* ThHf2N4 (Pnma): r²SCAN formation energy -1.9 eV per atom
* orthorhombic TaW₃Mo₁₆N₁₀ (Imm2): r²SCAN formation energy -0.3 eV per atom
* monoclinic Hf₂TaC₃ (C2/m): r²SCAN formation energy -1.0 eV per atom
* rhombohedral Ti₂Sn₂N (R3̄m): r²SCAN formation energy -0.8 eV per atom
* orthorhombic Ga₈SbAs₇ (Pmm2): r²SCAN formation energy -0.4 eV per atom
* Co19Si8B4 (C2): r²SCAN formation energy -0.3 eV per atom
* orpiment (arsenious sulfide): optB86b-vdW formation energy -0.2 eV per atom [expt.: formation enthalpy = -96.2 kJ/mol, or -0.199 eV/atom (orpiment, 298.15 K)]
* InGa5Al2N8 (I-4m2): r2SCAN+rVV10 formation energy -0.8 eV per atom